MgB$_{2}$O$_{4}$ (Ama2); DFT-r2SCAN; cell volume per atom 8.0 A^3/atom
C$_{5}$H$_{2}$N$_{2}$Cl$_{6}$ (C2); r2SCAN+D4; cell volume per atom 17.2 A^3/atom
ArAl$_{2}$F$_{6}$ (Fd$\bar{3}$m); DFT-PBE; cell volume per atom 13.2 A^3/atom
Eu$_{2}$(BO$_{3}$)Br (P$\bar{3}$m1); DFT-PBE; cell volume per atom 18.1 A^3/atom
BiCrS3 (Cmcm); DFT-PBE; cell volume per atom 20.0 A^3/atom
CsNbI3 (P63/mmc); DFT-PBE; cell volume per atom 41.0 A^3/atom
KLiCd$_{3}$S$_{4}$ (P3m1); HSEsol; cell volume per atom 23.5 A^3/atom
VCo$_{5}$PdPt (Amm2); DFT-r2SCAN; cell volume per atom 12.2 A^3/atom
NaSbTe$_{2}$ (R$\bar{3}$m); r2SCAN+rVV10; cell volume per atom 31.0 A^3/atom
PuRu2Si2 (I4/mmm); DFT-r2SCAN; cell volume per atom 16.9 A^3/atom
KCoCl$_{4}$ (I4$_{1}$/a); r2SCAN+U; cell volume per atom 28.6 A^3/atom
Cs$_{2}$CuGaCl$_{6}$ (R3m); r2SCAN+rVV10; cell volume per atom 26.9 A^3/atom